Computed values

When intact adsorbed HNMe2 on bare Mo(110) (coverage 0.89 per nm²) is calculated with r²SCAN on r²SCAN+rVV10 geometries, the work function with the adsorbate present is 3.75 eV.
When acetylacetone (enol) adsorbed on fluorinated α-Al2O3(0001), with 15.3 bridging F per nm² (coverage 0.73 per nm², intact) is calculated with RPA+rSE@PBEsol//r²SCAN+rVV10 (remark: not checked against measurements), the electronic adsorption energy ΔE_ads, exothermic negative is -0.39 eV.
We ran r2SCAN on C on Si's site next to N on C's site in 4H-SiC (P63mc) (4H polytype, charge +1, Cs symmetry, local vibrational mode: the 2nd highest of 3) (remark: may lie within the host's longitudinal optical band) and found that its ν_harm is 995 cm^-1 and its harmonic frequency with ¹³C substituted for ¹²C at the defect C atom is 977 cm^-1.
When a Ga atom (neighbours O at 1.83, 1.83, 1.84 and 1.86 Å; nearest metal Zn at 3.09 Å; 4.48 Å from the defect) at an O vacancy (charge +1; the missing O was bonded to 3 Ga; nearest metals Ga at 1.8 Å, Ga at 1.8 Å, Ga at 2.4 Å, Ga at 3.3 Å and Zn at 3.4 Å) in amorphous mixed oxide of indium, gallium and zinc in the atomic proportions 1:2:1 is calculated with HSE06 on r²SCAN geometries (remark: not checked against measurements; a learned potential made the glass; this method's Ga and In couplings were 30 to 70% too small in two measured radicals; the isotropic part lacks core polarization; this form is never the stable one in HSE06), the Ga-69 isotropic HFCC is 19.7 MHz, the ⁶⁹Ga hyperfine tensor eigenvalue closest to zero is 18.4 MHz, the intermediate-magnitude principal value of the ⁶⁹Ga hyperfine tensor is 18.5 MHz and the largest-magnitude ⁶⁹Ga A-tensor principal component is 22.2 MHz.
We ran r2SCAN on an O atom (bonded to 1 In, 2 Ga and 1 Zn at 1.85 to 2.36 Å) in amorphous mixed oxide of indium, gallium and zinc in the atomic proportions 3:1:2 (defect-free, quenched sample 6) (remark: such values missed their lab check; a learned potential made the glass) and found that its ¹⁷O QCC (C_Q) is -2.69 MHz and its EFG asymmetry parameter η is 0.57.
When an In atom (with a share of the trapped electrons; neighbours O at 2.10, 2.21, 2.26 and 2.60 Å; nearest metal In at 2.86 Å; 4.55 Å from the defect) at interstitial H (charge -1; as a hydroxyl; nearest metals Zn at 2.4 Å, Zn at 2.5 Å, In at 2.6 Å, In at 2.6 Å and In at 3.1 Å) in amorphous In-Ga-Zn oxide (In:Ga:Zn = 5:1:6) is calculated with r²SCAN ΔSCF (remark: not checked against measurements; a learned potential made the glass; it may ionize in a larger cell; metals trap two of the electrons, and in HSE06 such forms are almost never as stable as charge +1; includes a lasting rearrangement of the glass; without the cell's charged background, about 0.2 eV higher per unit of positive charge), the ΔBE(In 3d) relative to the In mean in the defect-free film is -0.19 eV.
When MnP-type rhodium silicide is calculated with r2SCAN (remark: not checked against measurements), the contribution of open sheets to the total Fermi surface area is 57 % and the closed hole pocket share of the Fermi surface area is 43 %.
We ran PBEsol on Rh_4 on α-cristobalite SiO2(101) with 4.9 Cl/nm² (lowest form found, unreacted with the surface) (remark: the same calculation in r2SCAN+rVV10 missed its lab check; rests on an intact structure that is metastable against reacting with the surface) and found that its energy released per atom when isolated adatoms aggregate into the cluster (positive if exothermic) is 1.38 eV, its energy cost of splitting off one atom as an isolated adatom is 3.35 eV, its E/atom above the bulk metal is 3.04 eV, its per-atom atomization energy of the supported cluster, to free atoms and the bare surface is 3.64 eV and its dissociation energy into adsorbed 2-atom and 2-atom clusters is 3.96 eV.
We ran RPBE + defect scattering theory on fluorine in an interstitial position (F_i) in AlIr (Pm-3m) (remark: not checked against measurements; may not be converged with the cell's size; spin-orbit coupling would change it) and found that its dilute-limit defect resistivity per at.% is 12.9 μΩ cm per at.%.
We ran LDA on r²SCAN geometries on the extrinsic (extra-plane) stacking fault on (0001) in osmium (Os) (P6_3/mmc) (remark: not checked against measurements) and found that its planar fault energy is 1219 mJ/m².
When the antimony–hydrogen complex (Sb_Ge–H_i) in diamond-cubic germanium (Fd-3m) (at the measured lattice, charge 0, C3v symmetry, local vibrational mode: the 2nd highest of 2, a bend or wag of H across its bond to Ge, 2-fold degenerate) is calculated with r2SCAN (remark: the cell may be too small), the Δω_harm (H→D at the defect) is -219.5 cm^-1 and the harmonic frequency ratio r = ω(H)/ω(D) for deuterium substitution of the defect's hydrogen is 1.410.
We ran PBEsol on HSE06 geometries on the model's 6 Si atoms bonded to two N and two Si in the Si in a stack of Si2N2O on Si(001) (remark: atoms' shifts narrowly missed their lab check; one small model of the interface; the frozen core made Si's shifts 12% too large in test molecules) and found that its mean initial-state Si 2p binding energy shift relative to the average in the Si interior is 0.87 eV, its lowest initial-state Si 2p BE shift with respect to the average line position in the Si interior is 0.38 eV and its highest initial-state Si 2p XPS chemical shift from the mean peak position inside the silicon is 1.06 eV.
We ran r²SCAN+rVV10 with HSE06 band edges on copper in an interstitial position (Cu_i) in romarchite (tin monoxide) (in the growth that favours it most, with chemical potentials relative to the elements of -0.03 eV for Cu) (remark: an unsure finite-size correction; a lower state may be missing; not checked against measurements) and found that its defect formation energy at the valence band maximum (q = +1) is 1.63 eV and its formation energy for EF in the middle of the band gap is 1.77 eV.
We ran RPBE ΔSCF on r²SCAN+rVV10 geometries on a C atom (in C6H15O3Si; bonded to 3 H and C; 5.3 Å above the adsorbate-free surface's top heavy atom; one of 2 alike) of reacted Si(OEt)4 (split into C6H15O3Si (on Ir and O) and C2H5O (on Ir)) on Ir(111) surface with a 1/4 ML (2×2) oxygen overlayer in fcc hollow sites (coverage 0.98 per nm²) (remark: not checked against measurements; other products may be lower; the hole is probably overscreened in this small cell; a charge-transfer final state, so the main line may lie higher) and found that its core-level C 1s binding-energy shift (relative to C bonded to 3 H and C in gaseous Si(OEt)4, after adding the adsorbate-free surface's work function) is 0.39 eV.
When Ta(NMe2)5 adsorbed on bare bixbyite In2O3(111) (coverage 0.56 per nm², intact) is calculated with HSE06-D3//r²SCAN+rVV10 (remark: not checked against measurements; partly dissociated, with a bond stretched by over 18%), the electronic adsorption energy ΔE_ads, exothermic negative is -2.24 eV.
We ran HSE06-D3(BJ)//r²SCAN+rVV10 on the ligand transfer F* + SiCl(CH3)3 → Cl* + SiF(CH3)3, which hands Cl to a top La atom (originally bonded to 9 F) on LaF3(0001) surface (1.33 nm² cell) (remark: r2SCAN+rVV10 missed its lab check on barriers; includes a rearrangement after desorption) and found that its overall energy barrier, desorption included (largest energy rise from any state to any later state) is 0.74 eV.
We ran PBEsol on a substitutional Cl_N defect in an o-Hf0.5Zr0.5O2 stack with TiN(111) contacts on both sides and 5.6×10¹⁴ cm⁻² of additional O (0.9 Å inside the electrode from interface 1, at a site bonded to 6 Ti, 6.3×10¹³ per cm²) (remark: one site in one model; not checked against measurements) and found that its defect formation energy at the electrode Fermi level, referenced to Cl2 and N2 molecules is 4.19 eV.
When HfCl4 adsorbed on a full inhibitor layer of methanethiol (bound by MeSH → CH3S* + ½ H2; 8.1 per nm²) on clean (110) facet of W (1.48 nm² cell, gas at 10 Pa) is calculated with transition-state theory on r²SCAN+rVV10 (remark: not checked against measurements; with estimated vibrations), the log10 of the fractional coverage of physisorbed or chemisorbed intact molecules in equilibrium with the gas at 250 °C, not counting reactions is -9.0.
We ran PBE0-D3(BJ)//ωB97X-D3(BJ) on the gas-phase DEA reaction ReOCl3 + e⁻ → ReCl3⁻ + O (remark: not checked against measurements; a ground state's spin is unsure) and found that its Eth (thermochemical, 0 K) is 3.81 eV.
We ran PBEsol (partly with r²SCAN force constants) + T-matrix and Boltzmann transport on nitrogen replacing oxygen (N_O) in rutile tin dioxide (charge -1, no free-carrier scattering, 1e20 defects/cm³) (remark: the same calculation in r2SCAN missed its lab check on dopants that give free carriers; the defect's scattering is probably a little low) and found that its average phonon-defect relaxation rate 1/τ at 1.5 THz, force-constant change only is 0.085 ns⁻¹, its average phonon-defect relaxation rate 1/τ at 2 THz, force-constant change only is 0.35 ns⁻¹, its average phonon-defect relaxation rate 1/τ at 3 THz, force-constant change only is 23 ns⁻¹, its average phonon-defect relaxation rate 1/τ at 4 THz, force-constant change only is 26 ns⁻¹, its average phonon-defect relaxation rate 1/τ at 6 THz, force-constant change only is 34 ns⁻¹ and its average phonon-defect relaxation rate 1/τ at 8 THz, force-constant change only is 18 ns⁻¹.
We ran r²SCAN + a Boltzmann size-effect model on tetragonal pentamolybdenum trisilicide (I4/mcm) (averaged over orientations, single crystal with fully diffuse surfaces) (remark: not checked against measurements; its bulk resistivity comes from a calculation that missed its lab check) and found that its film resistivity ρ at t = 5 nm, T = 295 K is 58.2 μΩ cm, its film resistivity ρ at t = 10 nm, T = 295 K is 50.0 μΩ cm, its film resistivity ρ at t = 20 nm, T = 295 K is 46.0 μΩ cm and its film resistivity ρ at t = 50 nm, T = 295 K is 43.8 μΩ cm.
We ran LAK on r²SCAN geometries on an O vacancy (charge +1; the missing O was bonded to 1 Ga and 2 Zn; nearest metals Ga at 1.8 Å, Zn at 2.1 Å, Zn at 2.3 Å, Zn at 3.2 Å and Ga at 3.4 Å) in amorphous gallium zinc oxide with an atomic Ga:Zn ratio of 1:2 (remark: not checked against measurements; a learned potential made the glass; it may ionize in a larger cell; this form is never the stable one in HSE06) and found that its RMS field spread σB of the whole In, Ga and H EPR hyperfine pattern about its center of gravity is 62.5 mT, its rms width of the whole ESR spectrum from In, Ga and H hyperfine coupling with the dominant nucleus omitted is 4.3 mT and its unpaired-spin participation ratio relative to the cell size (about 160 atoms) is 0.065.
When an O vacancy near the interface of amorphous HfO2 on amorphous InGaZn4O7 (1.8 Å into the amorphous HfO2 from interface 2, total charge +2, reaction: H in the O vacancy + H on a nearby anion → the vacancy + H2) is calculated with HISS (remark: one path at one site in one model; the products have a lower arrangement; not checked against measurements), the reverse energy barrier is 0.75 eV and the EFS − EIS is 0.43 eV.
We ran ωB97M-V//ωB97X-D3(BJ) on the unimolecular decomposition CF3I⁻ → I + CF3⁻ in vacuum (remark: not checked against measurements) and found that its E_diss at 0 K is 1.62 eV.